| Compound | System | Theory | Remark | Result |
|---|---|---|---|---|
| elementary step MoO2Br2* → MoO2Br* + Br* on Mo3Si(110) (Si termination) with CH3 pre-adsorbed at 7.4 per nm² | slab cell with a surface area of 1.35 nm² | harmonic transition-state theory on RPBE//rev-vdW-DF2 | the surface itself rearranges; the layer rearranges into a higher form than its reference, and a lower one may exist; the layer has a lower arrangement that the search missed; may be too fast, as any rise to the separated fragments isn't counted; the reactant is unbound in this method, so this means little | log10(k_f/s⁻¹) at 200 °C 3.9; log10(k_f/s⁻¹) at 300 °C 5.4; log10(k_f/s⁻¹) at 400 °C 6.4 |
| Cu(CH3N(CH2)CH2CH(CH3)O) adsorbed on Al/Cu-terminated θ-CuAl2(101) | - | rev-vdW-DF2 | the surface itself rearranges | Cu-C bond length of the adsorbed species 2.03 Å; maximum C-N bond length within the adsorbate 1.51 Å; largest C-C bond length inside the adsorbate 1.54 Å; C-O bond length of the adsorbed species 1.44 Å |
| amorphous In-Ga mixed oxide with a molar In-to-Ga ratio of 1:1 | In atom (bonded to 6 O; 3.84 Å from the defect) at an O vacancy holding one H (charge -1; as H on metal; the missing O was bonded to 2 In and 1 Ga; nearest metals Ga at 1.9 Å, In at 2.3 Å, In at 2.5 Å, In at 3.6 Å and Ga at 3.7 Å) | r2SCAN | such values missed their lab check, which had only other elements; a learned potential made the glass; it may ionize in a larger cell; metals trap two of the electrons, and in HSE06 such forms are almost never as stable as charge +1 | ¹¹⁵In quadrupolar coupling constant C_Q -243 MHz; asymmetry parameter η of the electric field gradient tensor 0.77 |
| CN adsorbed on Ir(111) precovered with 5.8 N per nm² | 1.03 nm² cell | optB88-vdW//rev-vdW-DF2 | the same calculation in rev-vdW-DF2 missed its lab check on clean surfaces | ΔE_f (vs. CH4(g), NH3(g), H2(g)) 2.61 eV; ΔE_ads relative to the clean surface (positive = weaker adsorption) 0.26 eV |